At the PET-OMat-S+D3(BJ) (machine-learned potential) level, InSbSeTe2 [R3m, no. 160] shows a softest optical mode frequency at q = 0 (negative if unstable) of 22.50 cm-1.
At the Stillinger-Weber (force field) level, Cd4S2SeTe [Cm] shows a softest optical mode frequency at q = 0 (negative if unstable) of 70.00 cm-1.
At the DFT-LDA level, Cd2AsI [P3m1, no. 156] shows a softest optical mode frequency at q = 0 (negative if unstable) of 27.14 cm-1.
At the MACE-MPA-0 (machine-learned potential) level, AgInGe2O6 [R-3, no. 148] shows a softest optical mode frequency at q = 0 (negative if unstable) of 35.91 cm-1.
According to EAM (force field), MgAl4 [P-1, no. 2] (remark: doubtful) has a softest optical mode frequency at q = 0 (negative if unstable) of 119.4 cm-1.
At the PET-MAD-S 1.6+D3(BJ) (machine-learned potential) level, ordered WSe1.5Te0.5 [C2/m, no. 12] shows a softest optical mode frequency at q = 0 (negative if unstable) of 16.63 cm-1.
According to DFT-LDA, MnFeTe2 [P-4m2, no. 115] has a softest optical mode frequency at q = 0 (negative if unstable) of 88.72 cm-1.
According to SevenNet-l3i5 (machine-learned potential), HfMoCN [P3m1, no. 156] has a softest optical mode frequency at q = 0 (negative if unstable) of 143.3 cm-1.
At the PET-MAD-S 1.6 (machine-learned potential) level, Si9C [R3m, no. 160] shows a softest optical mode frequency at q = 0 (negative if unstable) of 89.08 cm-1.
At the PET-OMat-S (machine-learned potential) level, RbYCdAs2 [Cmc2_1, no. 36] shows a softest optical mode frequency at q = 0 (negative if unstable) of 54.34 cm-1.
At the SevenNet-0 (machine-learned potential) level, PtPdSi2 [Pmn2_1, no. 31] shows a softest optical mode frequency at q = 0 (negative if unstable) of 42.60 cm-1.
At the PET-OMAD-S (machine-learned potential) level, ordered AlAs0.5Sb0.5 [R3m, no. 160] shows a softest optical mode frequency at q = 0 (negative if unstable) of 58.94 cm-1.